We ran transition-state theory on r2SCAN+rVV10 on bis(ethylcyclopentadienyl)ruthenium adsorbed on a full inhibitor layer of butanethiol (bound by BuSH → C4H9S* + ½ H2; 6.1 per nm²), less one molecule per cell, on pristine Cu(111) (supercell area 1.48 nm², p_gas = 10 Pa) (remark: not checked against measurements; with estimated vibrations) and found that its common logarithm of the fraction of sites occupied by the intact molecule at equilibrium at 250 °C, disregarding reactions is -7.8.